Calculated properties

| Crystal | Case | Theory | Remark | Result |
|---|---|---|---|---|
| amorphous indium zinc oxide with an atomic In:Zn ratio of 1:1 | 36 In atoms, quenched structure 4, no defects | r2SCAN | not checked against measurements; a learned potential made the glass | standard deviation of the initial-state In 1s core-level shift across atoms 0.30 eV; most negative deviation of the initial-state indium 1s binding energy from its mean -0.84 eV; highest initial-state In 1s core-level shift (CLS) with respect to the atoms' mean binding energy 0.66 eV |
| gaseous MoO2Cl2(NMe3) | name: dichlorodioxo(trimethylamine)molybdenum | ωB97M-V without VV10//ωB97X-D3(BJ) | - | permanent dipole moment 5.92 D |
| isolated Se⁰–Y⁰ atom pair | pair energy minus the sum of the isolated-atom energies, lowest state found | scalar-relativistic LDA | not checked against measurements | V(r = 0.3 Å) 8420.1 eV; V(r = 0.35 Å) 5685.1 eV; V(r = 0.4 Å) 3929.9 eV; V(r = 0.45 Å) 2821.4 eV; V(r = 0.5 Å) 2097.7 eV; V(r = 0.6 Å) 1126.6 eV |
| host O atom near the interface of a-Al2O3 on a-InGa3Zn2O8 | 0.4 Å into the amorphous Al2O3 from interface 2, total charge +1, reaction: O-H → H on another O, sought towards the channel's middle | HSE06 + transition-state theory with a kT/h prefactor | one path at one site in one model; not checked against measurements | zero-point-corrected log10 of the reverse reaction rate in s⁻¹ at 125 °C 2.7; zero-point-corrected log10 of the reverse reaction rate in s⁻¹ at 400 °C 7.1 |
| amorphous InGaZnO4 (a-InGaZnO4) | Ga atom (neighbours O at 1.92, 1.95, 1.98, 2.00 and 2.03 Å; H at 1.83 Å; nearest metal Zn at 2.85 Å; 1.83 Å from the defect) at interstitial H (charge -1; as H on metal; nearest metals Ga at 1.8 Å, In at 1.9 Å, Ga at 2.7 Å, Zn at 3.0 Å and In at 3.1 Å) | r2SCAN ΔSCF | not checked against measurements; a learned potential made the glass; usually not the lowest form at this charge; without the cell's charged background, about 0.2 eV higher per unit of positive charge | gallium 2p core-level binding energy minus its mean value in the film without defects -0.46 eV |
| gaseous CoBr3 | name: cobalt tribromide | ωB97M-V//ωB97X-D3(BJ) | - | spin multiplicity of the ground state 5 |
| isolated Ca⁰–Ta⁰ atom pair | pair energy minus the sum of the isolated-atom energies, lowest state found | scalar-relativistic MP2 | not checked against measurements | V(r = 0.9 Å) 221.3 eV |
| aqueous-phase scission of the gallium–arsenic bond in Ga(OH)2(H2O)-AsH2 (a molecular model for GaAs) by H2SO4 | 3 more waters included explicitly, 1 mol dm⁻³ etchant with its components already associated, metal first takes up the new ligand | ωB97M-V/SMD//B3LYP-D4 | this method missed its lab check; includes the metal's uptake of water; the metal may hold too few waters | ΔG(separated reactants → product complex) at 25 °C -41.1 kJ mol⁻¹ |
| a shorted capacitor of wurtzite Al0.67Sc0.33N (0001) between Pt(111) electrodes | 8 cation planes thick, ordered alloy with zigzag chains of the rarer cation, fcc Pt strained to fit the film, abrupt single-domain model, with 1/3 N removed and 1/3 O added for each outermost cation at its top interface | r2SCAN+rVV10 | not checked against measurements; such voltages were far off in lab checks, mostly with the wrong sign | built-in potential at zero displacement field (top minus bottom electron barrier) -0.27 V |
| gaseous SiHF2I | name: difluoroiodosilane | B2GP-PLYP-D3(BJ)//ωB97X-D3(BJ) | not checked against measurements | electron affinity (adiabatic) 0.43 eV; negative-ion vertical detachment energy 2.42 eV |
| cerium-doped Hf0.5Zr0.5O2 in the polar Pca2_1 phase, Ce on 6.25% of cation sites | fully relaxed, single Hf15Zr15Ce2O64 SQS | HSE06 | not checked against measurements | isotropic aggregate bulk modulus, (KV + KR)/2 212 GPa; VRH shear modulus 109 GPa |
| MoCl5 adsorbed on β-Si3N4(0001) with 6.0 F and 6.0 NH per nm² | coverage 0.67 per nm², intact | r2SCAN+rVV10 | - | Q_Bader(adsorbate), net 0.03 e; change in vacuum level on adsorption -0.22 eV; unsigned net spin moment of the adsorbate by Hirshfeld population analysis 0.99 μ_B |